Compound	Symmetry	Case	Functional	Result
ferroelectric orthorhombic HfO₂	-	gap: HSE06, wavelength: 589, thickness: 500	an independent-particle absorption spectrum (r²SCAN, shifted to HSE06's gap)	Vd 50.3
Pb₂PdGe₂O₇	No. 15	-	the learned potential PET-MAD, at its own relaxed structure and not DFT's	mean atomic volume of the MLFF-optimized structure 15.78 Å³ per atom; ML-potential energy of formation for structures optimised with the same potential -1.415 eV per atom; MLIP energy above competing phases (MLIP-relaxed structures) 58 meV per atom
LiTi₅Sb₃	No. 193	-	r2SCAN	ΔEf -0.5 eV per atom
MgV₂H₆	No. 139	-	r2SCAN	ΔEf -0.3 eV per atom